Within PBE+U, CoCdF₄ (Cmmm) is found to have a magnetization M of 0.5 μ_B/atom. TaNbS5 (Imma) (at 1 GPa) was studied in DFT (PBE), where its largest Ta–ligand distance in the first coordination shell equals 2.644 Å and its volume change equals -1.322 %.